{"formula": "short-circuited metal-insulator-metal stack (metal: W(110), insulator: wurtzite AlN(0001))", "case": "8 cation planes thick, bcc W strained to fit the film, abrupt single-domain model, polarized from bottom to top, with one N vacancy in the outermost layer at the bottom interface, one per 42 Å², neutral cell", "xc": "r2SCAN+rVV10", "remark": "not checked against measurements", "distance from the vacancy to the nearest W atom after relaxation [angstrom]": 1.97, "distance from the vacancy to the nearest N atom after relaxation [angstrom]": 2.85, "distance from the vacancy to the nearest Al atom after relaxation [angstrom]": 1.71}